First-principles data

amorphous In-Ga-Zn oxide (In:Ga:Zn = 10:1:1), O atom (bonded to 3 In and 1 Ga at 2.00 to 2.34 Å), defect-free, quenched sample 6 / r²SCAN with semicore states (remark: such values missed their lab check; a learned potential made the glass) / quadrupole coupling C_Q of ¹⁷O -2.68 MHz
In-Ga-Zn oxide (amorphous, 2:1:1 metal atomic ratio), O atom (bonded to 1 In and 2 Ga; 3.18 Å from the defect) at an O vacancy with one H 2.2 Å away (charge -1; as H on metal; the missing O was bonded to 1 In and 2 Ga; the metals nearest to the vacant site are Ga at 1.0 Å, Ga at 1.8 Å, In at 2.7 Å, In at 3.0 Å and Zn at 3.4 Å) / LAK on r²SCAN geometries (remark: such values missed their lab check; a learned potential made the glass; metals trap two of the electrons, and in HSE06 such forms are almost never as stable as charge +1) / quadrupole coupling C_Q of ¹⁷O -3.39 MHz
In-Ga-Zn oxide (amorphous, 5:1:3 metal atomic ratio), O atom (bonded to 2 In and 1 Ga; 3.28 Å from the defect) at an O vacancy (charge +2; the missing O was bonded to 2 In and 2 Zn; nearest metals Zn at 2.4 Å, In at 2.6 Å, Zn at 2.6 Å, In at 2.7 Å and In at 3.3 Å) / r²SCAN (remark: such values missed their lab check; a learned potential made the glass; includes a lasting rearrangement of the glass) / quadrupole coupling C_Q of ¹⁷O 3.92 MHz / field-gradient asymmetry η 0.33
Ga₂O₃ in the amorphous phase, O atom (bonded to 3 Ga at 1.89 to 1.92 Å) (the lower in coupling of 2 such), defect-free, melt-quenched sample 8 / LAK on r²SCAN geometries (remark: such values missed their lab check; a learned potential made the glass) / quadrupole coupling C_Q of ¹⁷O 5.35 MHz
In-Ga-Zn oxide (amorphous, 1:4:1 metal atomic ratio), O atom (bonded to 1 In and 3 Ga; 3.14 Å from the defect) at an O vacancy (charge +2; the missing O was bonded to 1 In and 2 Ga; nearest metals Ga at 2.6 Å, In at 2.6 Å, Ga at 2.8 Å, Ga at 3.0 Å and Ga at 3.2 Å) / r²SCAN (remark: such values missed their lab check; a learned potential made the glass; the sign means little, as η is near 1) / quadrupole coupling C_Q of ¹⁷O -2.87 MHz / field-gradient asymmetry η 0.93
In-Ga-Zn oxide (amorphous, 1:3:2 metal atomic ratio), O atom (bonded to 2 Ga and 1 Zn at 1.85 to 1.96 Å), defect-free, melt-quenched sample 6 / r²SCAN with semicore states (remark: such values missed their lab check; a learned potential made the glass; the sign means little, as η is near 1) / quadrupole coupling C_Q of ¹⁷O -4.39 MHz
amorphous Ga-Zn oxide (Ga:Zn = 1:5), O atom (bonded to 3 Zn; to 4 Zn without the defect; 3.25 Å from the defect) at interstitial H (charge +1; as a hydroxyl; nearest metals Zn at 2.4 Å, Zn at 2.5 Å, Zn at 2.6 Å, Zn at 2.6 Å and Ga at 2.8 Å) / LAK on r²SCAN geometries (remark: such values missed their lab check; a learned potential made the glass) / quadrupole coupling C_Q of ¹⁷O 3.03 MHz
In-Ga-O in the amorphous phase (In:Ga at. ratio 1:2), O atom (bonded to 2 In and 1 Ga; 2.18 Å from the defect) at an O vacancy with one H 4.3 Å away (charge +1; as H on metal; the missing O was bonded to 1 In and 2 Ga; the metals nearest to the vacant site are Ga at 1.9 Å, In at 2.0 Å, Ga at 2.3 Å, In at 2.9 Å and Ga at 3.5 Å) / HSE06 on r²SCAN geometries (remark: such values missed their lab check; a learned potential made the glass) / quadrupole coupling C_Q of ¹⁷O 5.67 MHz
In-Zn-O in the amorphous phase (In:Zn at. ratio 1:3), O atom (bonded to 4 Zn; 3.06 Å from the defect) at interstitial H (charge -1; as H on metal; nearest metals Zn at 1.6 Å, Zn at 1.7 Å, Zn at 2.0 Å, Zn at 2.6 Å and Zn at 3.4 Å) / LAK on r²SCAN geometries (remark: such values missed their lab check; a learned potential made the glass; usually not the lowest form at this charge) / quadrupole coupling C_Q of ¹⁷O 2.61 MHz
In-Ga-O in the amorphous phase (In:Ga at. ratio 2:1), O atom (bonded to 3 In and 1 Ga; 3.72 Å from the defect) at an O vacancy (charge +2; the missing O was bonded to 3 In; nearest metals In at 2.3 Å, In at 2.6 Å, Ga at 2.9 Å, In at 3.3 Å and Ga at 3.4 Å) / HSE06 on r²SCAN geometries (remark: such values missed their lab check; a learned potential made the glass; the sign means little, as η is near 1) / quadrupole coupling C_Q of ¹⁷O 3.28 MHz
In-Zn-O in the amorphous phase (In:Zn at. ratio 2:1), O atom (bonded to 4 In; to 4 In and 1 Zn without the defect; 3.73 Å from the defect) at interstitial H (charge +1; as a hydroxyl; nearest metals In at 2.6 Å, In at 2.7 Å, In at 2.8 Å, In at 2.9 Å and In at 3.0 Å) / HSE06 on r²SCAN geometries (remark: such values missed their lab check; a learned potential made the glass) / quadrupole coupling C_Q of ¹⁷O 1.63 MHz
In-Ga-Zn oxide (amorphous, 1:1:2 metal atomic ratio), O atom (bonded to 1 In, 1 Ga and 2 Zn; 2.68 Å from the defect) at an O vacancy (charge +2; the missing O was bonded to 1 In, 1 Ga and 1 Zn; nearest metals In at 2.2 Å, Ga at 2.3 Å, Zn at 2.4 Å, Zn at 3.2 Å and Zn at 3.3 Å) / HSE06 on r²SCAN geometries (remark: such values missed their lab check; a learned potential made the glass) / quadrupole coupling C_Q of ¹⁷O -2.60 MHz
amorphous In-Ga-Zn oxide (In:Ga:Zn = 1:1:4), O atom (neighbours Zn at 1.90 Å (which has 4 O), Zn at 1.92 Å (4 O), Zn at 1.93 Å (4 O), In at 2.58 Å (6 O); 2.68 Å from the defect) at interstitial H (charge -1; as H on metal; nearest metals Zn at 1.7 Å, In at 2.0 Å, Zn at 2.8 Å, In at 3.3 Å and Zn at 3.4 Å) / HSE06 on r²SCAN geometries (remark: such values missed their lab check; a learned potential made the glass; usually not the lowest form at this charge; the sign means little, as η is near 1) / quadrupole coupling C_Q of ¹⁷O 2.58 MHz / field-gradient asymmetry η 0.90
In-Zn-O in the amorphous phase (In:Zn at. ratio 1:5), O atom (bonded to 1 In and 3 Zn at 1.93 to 2.29 Å) (the higher in coupling of 2 such), defect-free, melt-quenched sample 3 / r²SCAN with semicore states (remark: such values missed their lab check; a learned potential made the glass) / quadrupole coupling C_Q of ¹⁷O 2.10 MHz
amorphous In-Ga-Zn oxide (In:Ga:Zn = 2:3:1), O atom (neighbours Ga at 1.84 Å (which has 4 O), Ga at 2.06 Å (5 O), In at 2.38 Å (6 O), In at 2.45 Å (6 O); 2.3 Å from the defect) at an O vacancy with one H 5.5 Å away (charge +1; as H on metal; the missing O was bonded to 1 In and 2 Ga; the metals nearest to the vacant site are Ga at 1.8 Å, Ga at 2.1 Å, In at 2.3 Å, Ga at 2.8 Å and Ga at 3.3 Å) / r²SCAN (remark: such values missed their lab check; a learned potential made the glass) / quadrupole coupling C_Q of ¹⁷O -3.46 MHz / field-gradient asymmetry η 0.35
In-Zn-O in the amorphous phase (In:Zn at. ratio 1:2), O atom (bonded to 2 In and 2 Zn; to 3 In and 1 Zn without the defect; 2.94 Å from the defect) at an O vacancy (charge +2; the missing O was bonded to 2 In and 2 Zn; nearest metals In at 2.4 Å, In at 2.4 Å, Zn at 2.5 Å, Zn at 2.5 Å and Zn at 2.8 Å) / HSE06 on r²SCAN geometries (remark: such values missed their lab check; a learned potential made the glass; includes a lasting rearrangement of the glass) / quadrupole coupling C_Q of ¹⁷O -1.66 MHz